Computed values

compound & symmetry & case & theory & result \\
\hline
SnBiGaTe$_{4}$ (tin bismuth gallium telluride) & R3m, no. 160 & same cell size and shape as SnBiSbTe$_{4}$ & rev-vdW-DF2 & average nearest-neighbor distance ⟨d$_{NN}$⟩ 3.046 Å; average Ga-site bond length (6 nearest neighbors) 3.027 Å \\
SnGe$_{7}$Si$_{4}$ & Cm, no. 8 & - & GFN1-xTB (tight binding) & V/N 24.1 Å³ per atom \\